DFT results

CuAu-I ordered InGaAs2 [#115], vacant Ga site next to a vacant As site, ordered alloy, ground-state structure in each charge state by r2SCAN (remark: not checked against measurements) → min eig(Pij), elastic dipole tensor, q = -2, EF − E_VBM = 0 (positive for expansion) -19.3 eV, middle eigenvalue of the elastic dipole tensor, charge state -2, EF at the valence band maximum (positive for lattice expansion) -8.5 eV, P_max(q = -2, EF = E_VBM), largest eigenvalue of the elastic dipole tensor (positive = expansion) -5.5 eV